Calculated properties

With RPBE//rev-vdW-DF2, we obtain for the reaction (MeCp)* → cyclo[C(CH2)CHCHCHCH]* + H* on Hf/N-terminated HfN(100) (remark: not checked against measurements) a ΔE of reaction with adsorbates at infinite separation of -0.34 eV.